First-principles data

interstitial Cu at the Σ5 (001) twist grain boundary in diamond-cubic Si, most stable site, charge +1, one solute atom per 1.48 nm²
functional: r2SCAN
remark: no finite-size charge correction
smallest Cu-Si spacing around the Cu solute: 2.41 Å
Voronoi volume of the Cu solute: 15.5 Å^3